DFT results

vdW-DF2 run on Ba2CuZnO4 (P4/mmm) finished: DOS within ~0.4 eV of EF = 0.114 states/eV per atom
DFT (LDA) run on Mg2Ni3B (R-3m) finished: DOS within ~0.4 eV of EF = 0.477 states/eV per atom
hybrid DFT (HSE06) run on MoAl12 (Im-3), Ti substituting for Al, 8.33% Ti finished: DOS within ~0.4 eV of EF = 0.369 states/eV per atom
r²SCAN-L run on Ti3C2Si MAX phase, substitutional lithium on the titanium site (6-fold site), x_Li = 16.7% finished: DOS within ~0.4 eV of EF = 0.338 states/eV per atom
v2-sregTM run on ScTiO (P4/nmm), neutral vacant scandium site, supercell size: 24 atoms finished: DOS within ~0.4 eV of EF = 0.680 states/eV per atom
DFT-PBEsol run on TiCrCo2 (P4/mmm), neutral cobalt-on-chromium antisite defect, supercell size: 32 atoms finished: DOS within ~0.4 eV of EF = 0.834 states/eV per atom, spin polarization P close to the Fermi level = 19.44 %, net spin magnetic moment per cell = 30.53 Bohr magnetons, maximum site-projected spin moment = 2.131 Bohr magnetons
BLYP run on L12 TiAl3, substitutional tin on the aluminum site, 1/24 substitution finished: DOS within ~0.4 eV of EF = 0.574 states/eV per atom
r²SCAN+SOC run on fluorite-type AuAl2, substitutional tungsten on the aluminum site, 1/16 substitution finished: DOS within ~0.4 eV of EF = 0.254 states/eV per atom
DFT (r2SCAN) run on Ta8Nb (I4/mmm), neutral oxygen interstitial, supercell size: 27 atoms finished: DOS within ~0.4 eV of EF = 1.080 states/eV per atom
hybrid DFT (HSE06) run on Cu4Ag4Al (Cm) finished: DOS within ~0.4 eV of EF = 0.246 states/eV per atom
hybrid DFT (HSE06) run on V8Pd (I4/mmm) finished: DOS within ~0.4 eV of EF = 0.771 states/eV per atom
DFT-PBEsol run on Sr3Zr2RuO9 (P4/mmm), neutral ruthenium interstitial, supercell size: 30 atoms finished: DOS within ~0.4 eV of EF = 0.313 states/eV per atom, spin polarization P close to the Fermi level = -35.98 %, net spin magnetic moment per cell = 4.038 Bohr magnetons, maximum site-projected spin moment = 1.010 Bohr magnetons
DFT (LDA) run on Ag14SnGe (Amm2), neutral vacant silver site (site 5 of 7), supercell size: 32 atoms finished: DOS within ~0.4 eV of EF = 0.304 states/eV per atom
r²SCAN+D3(BJ)-ATM run on ZrIn2Ga (I4/mmm) finished: DOS within ~0.4 eV of EF = 0.293 states/eV per atom
DFT (r2SCAN) run on HfCoPtIn (R3m) finished: DOS within ~0.4 eV of EF = 0.253 states/eV per atom, maximum site-projected spin moment = 1.668 Bohr magnetons
r²SCAN+rVV10 run on Sc3NiZn2 (P2/m) finished: DOS within ~0.4 eV of EF = 0.660 states/eV per atom